| Crystal | Symmetry | System | Theory | Remark | Result |
|---|---|---|---|---|---|
| decomposition of surface-bound Ru(cyclo-CCHCHCHCHCH) to adsorbed Ru and adsorbed cyclo-CCHCHCHCHCH on ruthenium (10$\bar{1}$1) | - | - | harmonic transition-state theory on RPBE//rev-vdW-DF2 | - | log10(k$_{f}$/s⁻¹) at 200 °C 7.6; log10(k$_{f}$/s⁻¹) at 300 °C 8.6; log10(k$_{f}$/s⁻¹) at 400 °C 9.3; log10 of the reverse rate constant in s⁻¹ at 300 °C, per site at unit coverages 7.2 |
| monoclinic HfO2 | P21/c | Re on Hf's site, net spin 3 μB at charge 0 and 2 μB at charge -1 | HISS + one-dimensional multiphonon theory with HSE06 coupling | such values missed their lab check badly, and real capture can be far faster | electron capture cross section by direct multiphonon emission at 300 K for the defect in charge state 0 1.5e-15 cm² |
| Ni_W defect 1.5 Å below the W(100) surface | - | - | rev-vdW-DF2 | - | height of the nickel atom over the uppermost atoms of the pristine surface -1.91 Å; Ni displacement from the ideal lattice site 0.44 Å; Ni–W nearest-neighbour distance 2.50 Å; net charge on nickel (Bader partitioning) -0.44 e; maximal displacement magnitude among host atoms 0.61 Å |
| the gas-phase dissociative electron attachment e⁻ + ZrCl2 → ZrCl⁻ + Cl | - | - | B2GP-PLYP-D3(BJ)//ωB97X-D3(BJ) | not checked against measurements; spin-contaminated | thermochemical reaction threshold ΔE(0 K) 4.37 eV |
| cubic BP | - | Mg$_\text{B}$, charge -1 | r2SCAN + T-matrix | not checked against measurements | resonance frequency for phonon scattering 4.5 THz |
| AlN(10-10), with one NH2 on each top Al and one H on each top N | - | band of the scissor of NH2 bonded to Al (6 modes per cell), 0.9 nm² cell | DFT (PBEsol) | not checked against measurements | IR intensity per cell from the dynamic dipole normal to the surface 98 km/mol |
| hydroxylated anatase TiO$_{2}$(001) surface bearing 4.7 terminal OH/nm², after 0.8 OH/nm² were substituted by Cl | - | 1.28 nm² cell | HSE06//r2SCAN+rVV10 | a rebuilt layer, which a real surface needn't reach | ΔV$_{vac}$ relative to the unmodified surface, referenced to the bulk-like potential in the slab interior 0.29 eV |
| α-quartz SiO$_{2}$ | P3$_{2}$21, no. 154 | Sn$_\text{Si}$, charge -1, spin 1/2, about C1 symmetry, nucleus: O with 2 Si at 1.61 to 1.62 Å, 3.33 Å from the atom with the most spin | DD-PBE0 on HSE06 geometries | a lower, rearranged state exists | ¹⁷O Fermi contact term -20.2 MHz; anisotropic ¹⁷O hyperfine coupling constant b (A∥ = a + 2b) -1.92 MHz; ¹⁷O nuclear quadrupole coupling e²Qq/h -5.60 MHz; net spin within the atom's Voronoi cell 0.039 electrons |
| reaction WOCl$_{4}$(AsH$_{3}$)(g) + e⁻ → WOCl$_{4}$⁻(g) + AsH$_{3}$⁺(g) + e⁻ | - | - | B2GP-PLYP-D3(BJ)//ωB97X-D3(BJ) | not checked against measurements | thermochemical reaction threshold ΔE(0 K) 6.66 eV |
| aqueous cleavage of the P-O bond of PO(OH)2-OSi(OH)3 (a cluster model of phosphosilicate glass) by F⁻ | - | 3 further explicit waters, etchant at 1 mol/L, an alternative to the lowest path found, dissociative path | ωB97M-V/SMD//B3LYP-D4 | this method missed its lab check; rough, as a constrained structure stands in for a saddle | Gibbs free energy barrier at 25 °C (largest rise from the reactants or any preceding minimum) 150.6 kJ mol⁻¹ |
| the reaction HfCl4* + Si* → HfCl3* + SiCl* on Si-terminated HfSi(210) (axes b < c < a) | - | - | rev-vdW-DF2 | the barrier may be too low, as DFT didn't follow the whole path | Hf-Cl separation at the saddle point for the dissociating bond 3.77 Å; TS Cl···Si distance (bond formation) 2.15 Å; ν‡ (magnitude of the imaginary frequency, fixed slab) 46 cm^-1; net atomic Bader charges summed over the adsorbate in the transition state -0.80 e; zero-point energy correction to the forward activation energy -0.01 eV |
| Pd$_{3}$In | Pm$\bar{3}$m, no. 221 | - | RPBE | not checked against measurements | (ħω_p)² 24.8 eV² |
| Nb2OsB2 | P4/mnc | r2SCAN structure | r2SCAN + spin-orbit coupling + Boltzmann transport with a constant relaxation time | the same calculation in r2SCAN missed its lab check on Hall coefficients for a constant mean free path | ordinary Hall effect (OHE) coefficient in a weak a-axis magnetic field at 295 K (negative for electrons) 5.28 ×10⁻¹⁰ m³/C; low-field ordinary R$_{H}$ (295 K, H ∥ c) -9.99 ×10⁻¹⁰ m³/C; 295 K ordinary Hall coeff. (low field, avg. over directions, − for electrons, + for holes) 0.185 ×10⁻¹⁰ m³/C |
| gas-phase dissociative electron attachment e⁻ + IrCp(cod) → Ir(cod) + Cp⁻ | - | cod: 1,5-cyclooctadiene | PBE0-D3(BJ)//ωB97X-D3(BJ) | not checked against measurements | thermochemical reaction threshold ΔE(0 K) 3.19 eV |
| the aqueous cleavage of the Si-Si bond of Si(OSiH3)3-SiH3 (a cluster model of silicon under its native oxide) by OH⁻ | - | 3 further explicit waters, etchant at 1 mol/L, associative path | ωB97M-V/SMD//B3LYP-D4 | this method missed its lab check; in ωB97M-V/SMD it lies below a neighboring minimum, so is no barrier from that side | ΔG(separated reactants → H-transfer TS3) at 25 °C -17.4 kJ mol⁻¹ |
| polar orthorhombic (Pca21) Hf0.5Zr0.5O2 with Dy on 18.8% of the cation sites and compensating vacancies on 4.69% of the O sites | - | stress-free, one quasi-random Hf13Zr13Dy6O61 cell | HSE06 hybrid DFT | the polar phase is strongly distorted; a more distorted form of the stress-free polar phase is lower | ε$_{r}$^S (static, mean) 24.3; static dielectric constant for E ∥ a (long axis), clamped cell 21.0; b-axis static k value at fixed strain 23.6; static relative permittivity ε$_{r}$ along the polar c-axis at constant strain 28.3 |
| Al$_{2}$La | Fd$\bar{3}$m, no. 227 | off-center Al_La | RPBE + defect scattering theory | not checked against measurements | residual resistivity per atomic percent in the dilute limit 38.1 μΩ cm per at.% |
| 4H-SiC | - | N$_\text{C}$, in its lowest form at each charge | DD-r2SCAN | not checked against measurements | minimum principal component of the elastic dipole tensor, charge state +1, Fermi level at the valence band maximum (positive for expansion) -7.4 eV; elastic dipole P$_{mid}$ (intermediate eigenvalue, positive for outward expansion of the crystal), charge +1, E$_{F}$ = VBM -2.6 eV; largest elastic dipole eigenvalue at charge +1, Fermi energy at the valence-band maximum (positive if the lattice expands) -2.6 eV |
| flake-C13 adsorbed on Rh(211) | - | flake-C13: three fused rings of six bare carbon atoms, around one that they share | rev-vdW-DF2 | - | d$_{min}$(C–Rh), adsorbate C to surface Rh 1.92 Å; largest C-C bond length inside the adsorbate 1.49 Å |
| W-for-Hf substitution at the (010)-plane 180° ferroelectric domain wall in o-phase (Pca2_1) HfO$_{2}$ | - | with the tetragonal pattern reversed and the polar layers in register, which is locally Pbca, charge +2, defect at (0, 0, 0) of the non-polar parent's cell, one defect per 53 Å² of wall, wall moving with oxygen crossing the cation plane | PBEsol on r2SCAN+rVV10 geometries | not checked against measurements | domain-wall motion barrier without the defect, for the same wall area 0.806 eV |
| amorphous In-Ga-Zn oxide (In:Ga:Zn = 2:1:3) | - | O atom (bonded to 2 In and 2 Zn; 3.46 Å from the defect) at interstitial H (charge +1; as a hydroxyl; nearest metals Zn at 2.4 Å, Zn at 2.4 Å, In at 2.7 Å, In at 2.8 Å and In at 2.8 Å) | r2SCAN meta-GGA | not checked against measurements; a learned potential made the glass; without the cell's charged background, about 0.2 eV higher per unit of positive charge; with the core hole its sign may differ | initial-state contribution to the O 1s binding energy shift from the average over O atoms in the defect-free film 0.07 eV; initial-state O 1s core-level binding energy shift relative to the same atom in the defect-free structure 0.12 eV |
| Si | - | Pt$_\text{Si}$–H$_\text{i}$ complex, charge 0, spin 1/2, about Cs symmetry, nucleus: Si with 4 Si at 2.33 to 2.36 Å, 3.91 Å from the atom with the most spin, mean of 2 alike | PBEsol on HSE06 geometries | - | net spin within the atom's Voronoi cell 0.035 electrons |
| (10$\bar{1}$4) surface of CoCl$_{2}$ | - | reaction Co* + 2 Cl* + NH3(g) → Co vacancy + CoCl2(NH3)(g) at a top Co atom (originally bonded to 5 Cl), 1.49 nm² cell | rev-vdW-DF2//r2SCAN+rVV10 | not checked against measurements | overall reaction energy per atom removed 0.99 eV |
| amorphous InGaZnO4 | - | O atom (bonded to 3 In and 1 Ga; 3.43 Å from the defect) at interstitial H (charge -1; as a hydroxyl; nearest metals Ga at 2.2 Å, Ga at 2.5 Å, Ga at 2.7 Å, Zn at 2.8 Å and In at 3.0 Å) | LAK on r2SCAN geometries | such values missed their lab check; a learned potential made the glass; metals trap two of the electrons, and in HSE06 such forms are almost never as stable as charge +1; includes a lasting rearrangement of the glass | oxygen-17 quadrupolar coupling C_Q -2.45 MHz |
| the gas-phase dissociation ScCl2(NHMe) → ScCl(NHMe) + Cl | - | - | B2GP-PLYP-D3(BJ)//ωB97X-D3(BJ) | not checked against measurements | ΔE$_{diss}$(0 K) 5.41 eV |
| beta-Si$_{3}$N$_{4}$ | - | Ge$_\text{Si}$, charge -2, Ge relaxed off the site, like an interstitial beside a vacancy | r2SCAN meta-GGA | - | Ge displacement from the ideal lattice site 1.63 Å |
| the gas-phase reaction MoO2Br2 + SiCl(OSiH3)3 → MoO2BrCl + SiBr(OSiH3)3 | - | second reactant: a molecular model of a chloride; surface modeled: silica | ωB97X-D3(BJ) | - | entropy of activation at 298 K and 1 bar (singlet pathway, from separated reactants) -239.4 J/(mol K); vibrational zero-point component of Δ‡H on the singlet PES referenced to the separated reactants 5.0 kJ mol⁻¹ |
| amorphous In-Ga-Zn-O (In:Ga:Zn = 1:3:2) | - | In atom (with a share of the trapped electrons; neighbours O at 2.14, 2.20 and 2.23 Å; nearest metal Ga at 2.60 Å; 2.33 Å from the defect) at an O vacancy holding one H (charge -1; as H on metal; the missing O was bonded to 1 In, 1 Ga and 1 Zn; nearest metals Zn at 1.8 Å, In at 2.3 Å, Ga at 2.8 Å, Zn at 3.2 Å and Ga at 3.5 Å) | r2SCAN meta-GGA | not checked against measurements; a learned potential made the glass; metals trap two of the electrons, and in HSE06 such forms are almost never as stable as charge +1; includes a lasting rearrangement of the glass; without the cell's charged background, about 0.2 eV higher per unit of positive charge; with the core hole its sign may differ | initial-state contribution to the In 1s binding energy shift from the average over In atoms in the defect-free film 0.31 eV; initial-state In 1s core-level binding energy shift relative to the same atom in the defect-free structure -0.03 eV |
| MoO$_{2}$I$_{2}$/Mo(111) | - | - | rev-vdW-DF2 | a bond is so stretched that an adsorbate may be little more than its pieces; some starts fell apart, so it may be short-lived | minimum Mo-Mo bond length between adsorbate and surface 2.50 Å; d$_{min}$(I–Mo), adsorbate I to surface Mo 2.72 Å; d$_{min}$(O–Mo), adsorbate O to surface Mo 2.01 Å; intra-adsorbate Mo–I bond length 2.96 Å; maximum Mo–O bond distance in the adsorbate 2.02 Å |
| the C40 TaSi2(0001) / 7 atomic planes of Ta-terminated rock-salt TaN(111) / C40 TaSi2(0001) junction | - | listed from the bottom up, matched at 3:7:3 surface cells, strained by up to 0.4%, each crystal's close-packed rows turned from the last one's by 17° then 17° | r2SCAN meta-GGA | an idealized interface | interfacial separation between TaN and the underlying TaSi$_{2}$ 2.30 Å; nearest-neighbor Si-N distance (shortest) across the lower TaN/TaSi$_{2}$ interface 3.55 Å; nearest-neighbor Si-Ta distance (shortest) across the lower TaN/TaSi$_{2}$ interface 2.48 Å; nearest-neighbor Ta-N distance (shortest) across the lower TaN/TaSi$_{2}$ interface 3.74 Å; shortest Ta-Ta distance (between the lower TaSi2 and the TaN) 2.71 Å |
| the gas-phase reaction LaH3 → LaH2 + H | - | - | a collision-limit estimate on ωB97M(2)//PBE0-D3(BJ) | not checked against measurements | log10 of the upper limit to the high-pressure-limit rate constant (s⁻¹) at 200 °C -15.2; log10 of the upper limit to the high-pressure-limit rate constant (s⁻¹) at 300 °C -9.7; log10 of the upper limit to the high-pressure-limit rate constant (s⁻¹) at 400 °C -5.9 |
| amorphous In-Ga-Zn oxide (In:Ga:Zn = 2:3:1) | - | O atom (bonded to 2 In, 1 Ga and 1 Zn; 3.08 Å from the defect) at interstitial H (charge +1; as a hydroxyl; nearest metals Ga at 2.4 Å, Ga at 2.7 Å, In at 2.7 Å, Zn at 2.8 Å and Ga at 2.9 Å) | r2SCAN meta-GGA | not checked against measurements; a learned potential made the glass; without the cell's charged background, about 0.2 eV higher per unit of positive charge; with the core hole its sign may differ | initial-state contribution to the O 1s binding energy shift from the average over O atoms in the defect-free film 0.54 eV; initial-state O 1s core-level binding energy shift relative to the same atom in the defect-free structure -0.01 eV |